compound & symmetry & theory & result \\
\hline
MoRh & P2_1/m, No. 11 & DFT (r2SCAN) & crystal density 11.40 g/cm^3; nearest-neighbor distance averaged over all atoms 2.700 angstrom; lattice parameter a 2.733 angstrom; unit cell dimension b 4.407 angstrom; unit-cell parameter c 4.810 angstrom; angle β between the conventional lattice vectors a and c 90.01 ° \\
Na2MnO2 & P-3m1, No. 164 & DFT-PBEsol & crystal density 3.118 g/cm^3; nearest-neighbor distance averaged over all atoms 2.181 angstrom; lattice parameter a 3.111 angstrom; unit-cell parameter c 8.445 angstrom; average nearest-neighbor distance at the 6-coordinate Mn site 2.078 angstrom \\
In8NP7 & P-4m2, No. 115 & DFT (r2SCAN) & crystal density 4.921 g/cm^3; nearest-neighbor distance averaged over all atoms 2.438 angstrom; lattice parameter a 8.203 angstrom; unit-cell parameter c 5.764 angstrom; mean first-shell distance ⟨R⟩ for the In site 2.480 angstrom \\
LuIr & P63/mmc & DFT-PBEsol & crystal density 14.42 g/cm^3; nearest-neighbor distance averaged over all atoms 2.718 angstrom; lattice parameter a 4.317 angstrom; unit-cell parameter c 5.239 angstrom; average nearest-neighbor distance at the 6-coordinate Lu site 2.816 angstrom \\